Computed values

[transition-state theory on HSE06-D3(BJ)//r²SCAN+rVV10] amorphous HfO2 with 6.7 OH per nm², reaction O-H* + ZnEt2 → O-ZnEt* + C2H6 (ZnEt2 = diethylzinc) at a full inhibitor layer of butanethiol (bound by BuSH + OH* → C4H9S* + H2O; 3.3 per nm²), 1.19 nm² cell, gas at 10 Pa (remark: not checked against measurements; one patch of a glass that a learned potential made; with estimated vibrations): log10 of the net rate per site in s⁻¹ at 150 °C, ignoring competing reactions = 1.8, log10 of the net rate per site in s⁻¹ at 250 °C, ignoring competing reactions = 1.2, log10 of the net rate per site in s⁻¹ at 350 °C, ignoring competing reactions = 0.8